Within OFR2, intermetallic V2Ru2Ga (Cmcm) is found to have a near-Fermi-level density of states (DOS, window half-width ≈ 0.2 eV) of 0.473 states/eV per atom. Within DFT-LDA, Y6SiS5 (C2/m) (remark: doubtful: it includes the strain energy of another functional's geometry) is found to have an enthalpy of formation of -2.1 eV atom⁻¹. intermetallic Pd2NiAu3Sn6 (C2/m) was studied in DFT (PBEsol), where its Debye temperature from elastic wave velocities equals 209.9 K. Within r2SCAN meta-GGA, cerium at the niobium position (Ce_Nb) in rock-salt NbC (1 in 16) is found to have a near-Fermi-level density of states (DOS, window half-width ≈ 0.4 eV) of 0.355 states/eV per atom. Within r2SCAN meta-GGA, molybdenum at the yttrium position (Mo_Y) in yttrium vanadium oxide (Y2V2O7) (Fd-3m) (1 in 8) is found to have a near-Fermi-level density of states (DOS, window half-width ≈ 0.4 eV) of 0.208 states/eV per atom, a spin polarization near the Fermi level of 99.57 %, a M_tot per cell of 11 Bohr magnetons and a largest local magnetic moment (spin contribution) of 1.375 Bohr magnetons. A neutral missing lead atom (v_Pb) (site 2 of 2) in lithium iron lead oxide (LiFePb2O6) (R3) (40-atom cell) was studied in r2SCAN meta-GGA, where its mean radial shift ⟨Δr⟩ of the defect's first neighbours (negative if inward) equals 0.120 Å and its max. displacement of host atoms equals 0.223 Å. ordered ZrNBr0.25Cl0.25I0.5 (Fmm2) was studied in BEEF-vdW, where its electron effective mass equals 0.47 m0. MnSn4Te2Se3 (Cm) was studied in r2SCAN meta-GGA, where its mean bond length at the Te site for 6-fold coordination equals 3.096 Å and its mean bond length at the Se site for 6-fold coordination equals 3.024 Å. calcium copper arsenide (CaCuAs) (P-62m) was studied in OFR2 (remark: doubtful: it includes the strain energy of another functional's geometry), where its enthalpy of formation equals -0.8 eV atom⁻¹. Within HISS, the (010) surface of HfTi2VO8 (Immm) (9.8 Å film) is found to have a magnetic moment of 0.1 Bohr magnetons per atom. Within PET-MAD-S 1.6 (machine-learned potential), a neutral missing tellurium atom (v_Te) (site 3 of 4) in Pb7Se3Te4 (P1) (42-atom cell, from the pure elements) is found to have a defect formation enthalpy ΔHf of 2.4 eV. Indium at the gold position (In_Au) in intermetallic Mg3Au (P63cm) (1 in 6) was studied in r2SCAN meta-GGA, where its near-Fermi-level density of states (DOS, window half-width ≈ 0.4 eV) equals 0.267 states/eV per atom. A neutral missing iridium atom (v_Ir) (site 1 of 3) in intermetallic YIr3 (C2/m) (36-atom cell) was studied in HISS, where its near-Fermi-level density of states (DOS, window half-width ≈ 0.4 eV) equals 0.525 states/eV per atom. A neutral missing tungsten atom (v_W) (site 1 of 2) in tantalum tungsten sulfide (TaW3S8) (Imm2) (24-atom cell) was studied in HISS, where its near-Fermi-level density of states (DOS, window half-width ≈ 0.4 eV) equals 0.179 states/eV per atom. Ga substituting for Ge (site 2 of 4) in Sn3Ge4 (R-3m) (1 in 24) was studied in r2SCAN meta-GGA, where its lattice parameter a equals 4.287 Å, its c-axis lattice parameter equals 73.77 Å, its average distance from the impurity site to the 4 nearest atoms equals 2.614 Å and its relative change in volume per atom equals -0.057 %. Within DFT (PBEsol), tin at the germanium position (Sn_Ge) in zirconium rhodium germanide (Zr4RhGe) (I422) (1 in 4) is found to have a near-Fermi-level density of states (DOS, window half-width ≈ 0.4 eV) of 1.000 states/eV per atom.